transition-state theory on r2SCAN+rVV10 run on a-LaAlO3, reaction La-O + NH3 → La-NH2 + H-O of one molecule with one La-O bond, for one 2.33 Å La–O linkage taken as typical, its attacked La having 7 bonds to O and its outgoing O having 1 to Al and 2 to La, at 98° and 131° to the linkage (remark: not checked against measurements; a learned potential made the glass; other bonds change too; the search is unsure in glasses with a metal; no tunnelling or back reaction) finished: log10 rate coefficient (s⁻¹, molecule already at the bond, 400 °C) = 11.8, log10 of the rate in s⁻¹, normalized per bond, at the equilibrium gas loading for 1 bar and 400 °C = -8.3, log10 rate coefficient (s⁻¹, molecule already at the bond, 900 °C) = 12.4, log10 of the rate in s⁻¹, normalized per bond, at the equilibrium gas loading for 1 bar and 900 °C = -2.8
r2SCAN-D4//ωB97X-D3(BJ) run on gas-phase dissociative electron attachment e⁻ + Ta(NEtMe)3 → Ta(NEtMe)2⁻ + NEtMe (remark: not checked against measurements; a ground state's spin is unsure) finished: thermochemical reaction threshold ΔE(0 K) = 3.41 eV
HSE run on Σ43 (761)[-111] symmetric tilt grain boundary in diamond-cubic Si (remark: not checked against measurements; may depend on the cell's size) finished: separation work = 2.88 J/m²
RPBE + transition-state theory with r2SCAN vibrations run on Al2Pt (Fm-3m), 0.2 at% Pt above stoichiometry (remark: the same calculation in r2SCAN missed its lab check on diffusion in compounds; a lower path may exist) finished: activation energy for net-transport (not tracer) diffusion of Pt at 300 °C = 2.35 eV, lg D of Pt at 100 °C, mass-transport diffusivity rather than tracer diffusivity, D in cm² s⁻¹ = -35.0, lg D of Pt at 300 °C, mass-transport diffusivity rather than tracer diffusivity, D in cm² s⁻¹ = -23.9, lg D of Pt at 400 °C, mass-transport diffusivity rather than tracer diffusivity, D in cm² s⁻¹ = -20.9
rev-vdW-DF2 run on the transition state for diffusion of Cl into the Al-terminated RuAl(100) surface, 1.4 Cl atoms/nm², between its most stable site on the surface and that up to 2.15 Å deep (remark: the saddle leads to a state with a displaced host atom) finished: frozen-host vibration frequency of the chlorine atom for the softer of its two modes transverse to the path = 302 cm^-1, Cl local vibrational mode (LVM) frequency, higher of two normal to the migration path, host frozen = 335 cm^-1
ωB97M-V//ωB97X-D3(BJ) run on the gas-phase dissociation GeCl2(OH2)⁻ (in loosely held pieces) → GeCl(OH2)⁻ (as loosely held pieces) + Cl (remark: not checked against measurements) finished: 0 K dissociation energy = 4.30 eV
transition-state theory on r2SCAN+rVV10 run on amorphous SiO2 with 4.1 OH per nm², MoF6 adsorbed on a full inhibitor layer of bis(dimethylamino)dimethylsilane (bound by SiMe2(NMe2)2 + H* → SiC4H12N* + C2H7N; 2.1 per nm²), 1.45 nm² cell (remark: not checked against measurements; one patch of a glass that a learned potential made; the slab has a lower form; with estimated vibrations) finished: Arrhenius activation energy of molecular desorption at 400 °C = 0.49 eV, log10(A_des / s⁻¹) for molecular desorption at 400 °C = 15.3, common logarithm of k_des in s⁻¹ for the molecularly adsorbed species leaving intact at 250 °C = 10.5, common logarithm of k_des in s⁻¹ for the molecularly adsorbed species leaving intact at 400 °C = 11.6, common logarithm of k_des in s⁻¹ for the molecularly adsorbed species leaving intact at 550 °C = 12.3
PBE0-D3(BJ)//ωB97X-D3(BJ) run on the gas-phase dissociation InCl2I → InClI + Cl (remark: not checked against measurements) finished: BDE(0 K) = 3.56 eV
rev-vdW-DF2 run on 5-layer stack of WS2 in AbA BcB CbC BcB CaC stacking, stacking listed bottom to top, anions in uppercase (remark: not checked against measurements) finished: computed energy gap = 1.06 eV
CCSD(T)//PBE0-D3(BJ) run on gas-phase reaction Ir(iPr-amd)(CO)2 + H2 → IrH(CO)2 + HiPr-amd, iPr-amd: N,N'-diisopropylacetamidinato (remark: not checked against measurements) finished: heat of reaction at 298 K (ΔH, negative if exothermic) = 194.0 kJ mol⁻¹
optB88-vdW//rev-vdW-DF2 run on the reaction Ti(CH3)Cl3* + Si* → Ti(CH3)Cl2* + SiCl* on Si-terminated C49-TiSi2(021) (axes a < c < b) (remark: this method puts whole depositions too far uphill; the surface itself rearranges) finished: ΔE_rxn (species adsorbed separately) = -1.05 eV
HSE06 on r2SCAN+rVV10 geometries run on polar orthorhombic (Pca21) HfO2 with Si on 6.25% of the cation sites, (111)-oriented film at -2% epitaxial strain, biaxial, one Hf30Si2O64 special quasirandom structure, uniform switching through the t-phase (remark: not checked against measurements; the path passes a structure below both polar states; the tetragonal structure is distorted) finished: energy barrier to polarisation reversal, ΔEb = 3.7 meV per formula unit
optB88-vdW//rev-vdW-DF2 run on HCl* + O* → OH* + Cl* on an Co/Si-terminated CoSi2(110) slab (remark: the same calculation in rev-vdW-DF2 missed its lab check; a lower minimum lies just before the saddle; the top lies below the separated reactants or products) finished: ETS − EIS, with the reactants adsorbed separately as the initial state = -0.14 eV
r²SCAN run on polar o-HfO2 with 3.12% of the cations replaced by Mg and 1.56% of the O sites left vacant as compensation, -1% biaxially strained (111) film, disorder represented by a single Hf31MgO63 SQS, concerted polarization flip via Pbcm as the oxygens pass between cations from one side of their plane to the other (remark: the same calculation in r2SCAN+rVV10 missed its lab check; real films switch at far lower fields) finished: intrinsic Ec from the steepest slope of the path (forward) = 18.0 MV/cm, intrinsic coercive field for backward switching, from the steepest slope of the energy path = 18.1 MV/cm
rev-vdW-DF2 run on reaction Co(CO)3(NO)* → Co(CO)3* + NO* on Co/Si-terminated CoSi(100) precovered with 6.8 Cl per nm², 1.17 nm² surface supercell (remark: the surface itself rearranges; the layer rearranges into a higher form than its reference, and a lower one may exist) finished: breaking Co-N bond distance at the TS = 3.46 Å, ν_imag of the transition state (magnitude, slab frozen) = 86 cm^-1, net adsorbate charge at the transition state from Bader analysis = -1.92 e, ZPE difference between transition state and initial state = -0.03 eV
r²SCAN run on low-density non-crystalline InGaZnO4 (mass density 5.53 g/cm³), In atom (neighbours O at 2.06, 2.08, 2.18 and 2.25 Å; nearest metal In at 3.05 Å; 1.88 Å from the defect) at an O vacancy (charge +1; the missing O was bonded to 2 In and 1 Ga; nearest metals In at 1.9 Å, In at 2.2 Å, Ga at 2.9 Å, Ga at 3.2 Å and Zn at 3.2 Å) (remark: not checked against measurements; a learned potential made the glass; this method's Ga and In couplings were 30 to 70% too small in two measured radicals; the isotropic part lacks core polarization; this form is never the stable one in HSE06) finished: ¹¹⁵In Fermi contact hyperfine coupling = 1601 MHz, smallest-magnitude principal value of the ¹¹⁵In hyperfine tensor = 1530 MHz, principal value of A(¹¹⁵In) with the second-largest magnitude = 1535 MHz, ¹¹⁵In HFCC (largest-magnitude principal component) = 1739 MHz
GGA-PBEsol run on ZrO2 (polar orthorhombic, No. 29) doped with Y and Ta on 6.25% and 6.25% of the cation sites respectively, fully relaxed, one Zr28Y2Ta2O64 special quasirandom structure (SQS), single-domain, x_1 along the long axis and x_3 along P, with P referenced to fluorite (remark: not checked against measurements) finished: second-order elastic constant C44 = 80 GPa, second-order elastic constant C55 = 82 GPa, second-order elastic constant C66 = 118 GPa
HSE run on Pca21-phase ZrO2 doped with 3.12% La and 3.12% Y (cation-site basis) and containing 1.56% compensating O vacancies (O-site basis), fully relaxed, one Zr30LaYO63 special quasirandom structure (SQS), single-domain, x_1 along the long axis and x_3 along P, with P referenced to fluorite (remark: not checked against measurements) finished: second-order elastic constant C11 = 334 GPa, second-order elastic constant C22 = 374 GPa, second-order elastic constant C33 = 375 GPa, second-order elastic constant C23 = 121 GPa, second-order elastic constant C13 = 98 GPa, second-order elastic constant C12 = 128 GPa
scalar-relativistic Hartree-Fock run on isolated neutral Ge–Nb atom pair, head-on impact, CM-frame energies, lowest electronic state obtained (remark: not checked against measurements) finished: distance of closest approach r0 at E = 1 eV = 2.057 Å, distance of closest approach r0 at E = 3 eV = 1.907 Å, distance of closest approach r0 at E = 10 eV = 1.655 Å, distance of closest approach r0 at E = 30 eV = 1.398 Å, distance of closest approach r0 at E = 100 eV = 1.105 Å, distance of closest approach r0 at E = 300 eV = 0.847 Å
ωB97M-V//ωB97X-D3(BJ) run on gaseous GaMe2(OiPr), name: isopropoxodimethylgallium (remark: not checked against measurements) finished: vertical ionization potential = 9.46 eV, adiabatic ionization potential = 8.60 eV, electron affinity E(optimized neutral) − E(optimized anion) = 0.01 eV, vertical photodetachment energy of the anion = 0.96 eV
HSE run on MnP-type GePd (Pnma), after r2SCAN structural relaxation, unit cell with b < a < c finished: ballistic conductance per unit area across the (001) plane = 0.402 ×10¹⁵ S/m², ballistic conductance per unit area across the (100) plane = 0.532 ×10¹⁵ S/m², ballistic conductance per unit area across the (010) plane = 0.499 ×10¹⁵ S/m², ballistic conductance per unit area across the (110) plane = 0.533 ×10¹⁵ S/m², ballistic conductance per unit area across the (101) plane = 0.513 ×10¹⁵ S/m², ballistic conductance per unit area across the (011) plane = 0.490 ×10¹⁵ S/m²
rev-vdW-DF2 on r2SCAN+rVV10 geometries run on fluorinated silicate glass (SiOF) containing 7 at.% F (Si36F8O68 cell), one triplet O2 molecule, bottleneck of the migration path in one cell (ring of 11 Si, 11 O), centred 2.22 Å from the nearest unperturbed host atom, with a shortest contact of 2.60 Å between O and O (remark: not checked against measurements; the glass is a bond-switching model; the search can miss sites where the gas takes an electron or reacts) finished: overall permeation barrier along the optimal minimum-energy path (MEP) through the glass, referenced to the isolated gas species = 0.42 eV, energy barrier for diffusion along the easiest path through the glass (highest point minus lowest-energy site) = 0.69 eV
CCSD(T)//PBE0-D3(BJ) run on gas-phase reaction [AlH2Me]2 → 2 AlH2Me (remark: not checked against measurements) finished: dissociation enthalpy at 298 K = 145.2 kJ mol⁻¹
rev-vdW-DF2 on r2SCAN+rVV10 geometries run on one tantalum atom on an unsupported 1T-PtS2 monolayer with two sulfur vacancies, one on each side, at the closest possible distance (remark: not checked against measurements; may not be converged; the empty opening is metastable; a trap on the path costs more to leave) finished: penetration barrier through the sheet from the landing site = 0.25 eV